Simulation summary

HSE gives a Rh interstitial defect (Rh_i) in diamond cubic silicon in No. 227 (charge +1, spin 1, about Td symmetry, nucleus: Si with 4 Si at 2.35 Å, 4.75 Å from the atom with the most spin, mean of 4 alike) a Voronoi spin population of the atom of -0.001 electrons.